| compound | system | method | shortest bond from adsorbate C to surface Ir [Å] | largest change in C-C bond length on adsorption [Å] | largest change in C-H bond length on adsorption [Å] |
|---|---|---|---|---|---|
| C2H4 on Ir(111) bearing a (2×2) quarter layer of O at fcc sites | associative (non-dissociative) adsorption at 0.98 nm⁻² | r²SCAN+rVV10 | 2.19 | 0.075 | -0.001 |